Calculated properties

optB88-vdW gives a tantalum substitutional on niobium (TaNb) in C15 NbCr<sub>2</sub> (space group Fd-3m) (25% Ta substitution) (remark: doubtful) a density of states within about 0.4 eV of the Fermi level of 1.002 states/eV per atom.